SiH2Cl2 adsorbed on β-Si3N4(0001) with 6.0 NH2 and 6.0 NH per nm², coverage 0.67 per nm², intact | CCSD(T)-corrected RPA+rSE//r2SCAN+rVV10 (remark: not checked against measurements) | binding energy to the surface (negative if bound) -0.49 eV